First-principles data

At the DFT-PBEsol level, Al₄Pt₄VTa₃ (P-43m) shows a transverse speed of sound in a polycrystal of 2.623 km/s and an elastic Debye temperature of 334.9 K.
According to GW (G0W0 from r2SCAN), Zn₂CdSe₃ (P3m1) has a calculated band gap of 1.96 eV.
At the DFT-HSE06 level, BiAgRb₂ (Cmcm) shows a calculated band gap of 1.14 eV.
At the HISS level, Ta₂MgO₆ (Amm2) shows an elastic Debye temperature of 253.0 K.